Formula & Symmetry & Theory & Incompressibility [GPa] \\
\hline
V2Pt3Zn & P4/mmm & GGA-PBEsol & 240 \\
Na₂AcScSe₄ & P2/m, no. 10 & GGA-PBEsol & 39 \\